Calculated properties

compound; space group; theory; result
MnAg2TeO6; R3, #146; HSE06; size of the largest magnetic moment inside any manganese atomic sphere 2.68 Bohr magnetons
lithium uranium molybdenum oxide Li2UMoO6; P1, #1; HSE06; size of the largest magnetic moment inside any molybdenum atomic sphere 1.02 Bohr magnetons
rubidium silver tin sulfide Rb2AgSn3S8; R3m, #160; HSE06; "size of the largest magnetic moment inside any silver atomic sphere 0.23 Bohr magnetons; size of the largest magnetic moment inside any sulfur atomic sphere 0.12 Bohr magnetons"
FeK2GeO4; I-4, #82; HSE06; size of the largest magnetic moment inside any iron atomic sphere 3.37 Bohr magnetons